First-principles data

Calculations on a neutral vacancy on the Se sublattice (VSe) (site 3 of 4) in HgZnSe₂ (No. 1) (supercell size: 32 atoms) with TASK yield a calculated largest energy gap near the Fermi level of 1.584 eV and a calculated energy of the lowest unoccupied state relative to the highest occupied state of 1.584 eV.